Simulation summary

SCAN+rVV10 predicts that Ga4AlP4As (space group I-4m2) has a calculated energy gap of 1.6 eV.
PBEsol predicts that lead hafnium tin oxide (Pb2HfSnO6) (space group R3) (remark: doubtful: two programs disagree under PBEsol) has a CBM effective mass of 1.16 mₑ.
PBEsol predicts that TaMo2CN2 (space group Cm) has a formation energy per atom of -0.7 eV per atom.
DSH predicts that Pb2CdI6 (space group P-31m) has a calculated direct gap Eg,dir of 3.857 eV.
PET-MAD-S 1.6 (machine-learned potential) predicts that Ag2AlAsS4 (space group P1) (+0.8% biaxial strain parallel to (001)) has an elastic strain energy of 0.434 meV/atom and a half-trace of the in-plane stress tensor (compression negative) of 0.326 GPa.
r²SCAN predicts that Li3TaSe3S (space group Cm) has a CBM effective mass of 1.39 mₑ.
HSE06+BSE gives gallium oxide (Ga2O3) (space group R3m) (with the lattice vectors of Al2O3) an index of refraction n at a wavelength of 589 nm accounting for electron-hole attraction of 1.941. In experiments on unstrained Ga2O3 (C2/m), the refractive index is 1.84 (single crystal, at 980 nm, lower of two values).
r²SCAN gives SrCu2Ga intermetallic (space group C2/m) (remark: without LO-TO splitting) a highest optical phonon frequency at Γ of 224 1/cm.
SevenNet-0 (machine-learned potential) predicts that Ba5Te3SSe (space group Cm) has a G_Hill of 11.45 GPa, a VRH Young's modulus of 30.83 GPa, a polycrystalline Poisson's ratio ν (Hill average) of 0.347, a longitudinal sound velocity vl (polycrystalline) of 3.151 km s⁻¹, a S-wave velocity of the polycrystalline material of 1.526 km s⁻¹ and an elastic Debye temperature θD of 149.4 K.
r2SCAN-L predicts that AgSc2Au intermetallic (space group Fm-3m) has a DOS within ~0.2 eV of EF of 0.765 states/eV per atom and an average Fermi velocity of 4.213 10⁵ m/s.
r²SCAN predicts that ordered Na0.5Li1.5S (space group P-4m2) has a formation energy per atom of -1.4 eV per atom.
HSE06 predicts that PbZn3SeTe3 (space group Pmm2) has a calculated direct gap Eg,dir of 2.185 eV and a directionally averaged hole effective mass (harmonic mean) of 0.581 mₑ.
r²SCAN gives GaAl2PSb2 (space group P3m1) a unit-cell parameter a of 4.209 angstrom, a lattice parameter c of 10.32 angstrom, a density of 4.177 g/cm^3, an avg. NN distance rNN of 2.517 angstrom, a minimum distance from Al to its nearest neighbors of 2.361 angstrom and a first-shell Al bond distance (max.) of 2.661 angstrom.
PBEsol predicts that Co2FeGa (space group P4/mmm) has a DOS within ~0.2 eV of EF of 0.442 states/eV per atom, an average Fermi velocity of 3.663 10⁵ m/s, a spin polarization near EF of 14.42 %, a G_Hill of 89.72 GPa, a VRH Young's modulus of 235.5 GPa and an elastic modulus C11 of 353.8 GPa.
r²SCAN predicts that sodium gold fluoride (NaAuF4) (space group I4/mcm) (remark: without LO-TO splitting) has a highest optical phonon frequency at Γ of 580 1/cm.
PET-MAD-S 1.6 (machine-learned potential) predicts that In2B3As3Sb2 (space group Imm2) (at p = 16 GPa) (remark: doubtful: it relaxed to a cell whose proportions differ from the given one's by over 8%) has a lowest zone-center optical phonon frequency (negative if imaginary) of -32.54 1/cm.